Formula & Symmetry & Method & Result \\
\hline
N$_{2}$V$_{3}$ & R$\bar{3}$c, No. 167 & DFT (r2SCAN) & DOS at E$_{F}$ 0.70 per eV per atom \\
Br$_{5}$NiTl$_{2}$ & I4mm, No. 107 & hybrid DFT (HSE06) & max. abs. magnetic moment per Ni atom (within atomic spheres) 1.26 Bohr magnetons \\
Ni$_{2}$P$_{2}$SrY & P$\bar{3}$m1, No. 164 & DFT (r2SCAN) & calculated band gap 0.00 eV \\
AsGeS & Pnna, No. 52 & r2SCAN+rVV10 shifted to the HSE06 gap & refractive index n along [100] at λ = 589 nm 3.15; refractive index at 589 nm for light polarized along b 3.20; n$_{c}$(589 nm) 3.07 \\
Sc3RhAl3Sn2 & P-62m & DFT (r2SCAN) & density of states at the Fermi level with spin-orbit coupling 0.30 per eV per atom \\
Cl$_{3}$InMn & C2/m, No. 12 & r2SCAN+U+rVV10 shifted to the HSE06 gap & direct-transition absorption onset at α = 1 × 10⁴ cm⁻¹ 3.43 eV; calculated offset of the absorption onset above the band gap 0.01 eV; direct-transition absorption onset at α = 10 × 10⁴ cm⁻¹ 3.44 eV; direct absorption coefficient at 589 nm 0.00 per μm; photovoltaic efficiency limit of a 0.5 μm film from direct optical transitions 1.6 % \\
NiO$_{6}$TiW & P$\bar{3}$1c, No. 163 & r2SCAN+U shifted to the HSE06 gap & direct-transition absorption onset at α = 1 × 10⁴ cm⁻¹ 4.00 eV; calculated offset of the absorption onset above the band gap 0.07 eV; direct-transition absorption onset at α = 10 × 10⁴ cm⁻¹ 4.15 eV; direct absorption coefficient at 589 nm 0.00 per μm; photovoltaic efficiency limit of a 0.5 μm film from direct optical transitions 0.0 % \\
NaO$_{4}$SiTl & Pnma, No. 62 & DFT (r2SCAN) & Si-site V$_{zz}$ -1.66 ×10²¹ V/m²; η$_{Q}$(Si) 0.71 \\
Co$_{2}$Ir & C2/m, No. 12 & DFT (r2SCAN) & DOS at E$_{F}$ 0.67 per eV per atom \\
Ca2Pd3As2 & C2/m & DFT (r2SCAN) & CIELAB lightness L* 72; a* 4; b* coordinate in CIELAB colour space 4; chroma in the CIE L*a*b* colour space 6 \\
Ba$_{10}$Bi$_{9}$LaO$_{30}$ & P$\bar{1}$, No. 2 & r2SCAN shifted to the HSE06 gap & calculated offset of the absorption onset above the band gap 0.39 eV; direct-transition absorption onset at α = 10 × 10⁴ cm⁻¹ 1.67 eV; direct absorption coefficient at 589 nm 28 per μm; photovoltaic efficiency limit of a 0.5 μm film from direct optical transitions 21.4 % \\
BaPuTi2O6 & P4/mmm & r2SCAN+U & occupation n_3d per Ti atom 2.0; occupied Ti 3d band center relative to the Fermi level -5.45 eV; occupation n_2p per O atom 5.0; occupied O 2p band center relative to the Fermi level -5.47 eV \\